| crystal | space group | theory | average electron effective mass [m0] |
|---|---|---|---|
| In2GaTeSe2 | P3m1 | TASK | 0.19 |